Simulation summary

Compound	Space group	Case	Functional	Result
YCd₄BiO₄	#123	-	DFT (PBE)	average volume per atom 19.0 Å^3/atom
h-boron nitride	#194	[0001] axis strained uniaxially by +2%	DFT-LDA	strain energy E_s 0.183 meV atom⁻¹; axial stress under uniaxial loading (tensile positive) 0.506 GPa
Sn₃SiO₈	#3	[100] axis strained uniaxially by +3%	DFT (PBEsol)	longest center-to-vertex distance in the O coordination polyhedron 2.096 angstrom; average lateral strain -1.009 %
ZrTi₃TaN₅	#107	-	DFT (PBE)	electronic density of states near the Fermi level (within about 0.2 eV) 0.404 states/eV per atom